- Heusler HfPd2Sn (Fm-3m): r2SCAN+rVV10 D(E) averaged from about 0.4 eV below to about 0.4 eV above EF 0.371 states/eV per atom
- Au2Cu3Al2, (001) slab, about 13 Å thick (on the ordered crystal's own axes): BLYP work function Φ 3.7 eV
- platinum(II) sulfide (P4_2/m), Zr_Pt (site 1 of 3), 1 in 16: GFN1-xTB (tight binding) computed widest gap in the density of states around EF 0.228 eV, computed occupied-unoccupied gap 0.000 eV; vs measured: PtS (tetragonal, B17, P42/mmc): band gap = 0.64 eV (polycrystal, thermal gap, p-type)
- Ag2B2S3Se (C2), Te substituting for S (site 2 of 2), 1 in 12: GW (G0W0 from r2SCAN) computed widest gap in the density of states around EF 2.404 eV, computed occupied-unoccupied gap 2.404 eV
- MoW2Ge3Si3 (Amm2): GGA-PBEsol formation energy per atom -0.3 eV per atom
- In3P2As (P6_3mc), P_As⁰, 36-atom cell: HSE computed widest gap in the density of states around EF 1.035 eV, computed occupied-unoccupied gap 1.035 eV
- stannite copper zinc germanium selenide (I-42m), Ir_Cu, 1 in 8: PET-OMat-S (machine-learned potential) substitutional energy 2.1 eV
- Y6Zn3SiGe2 (C2/m): vdW-DF3-opt1 formation energy per atom -0.6 eV per atom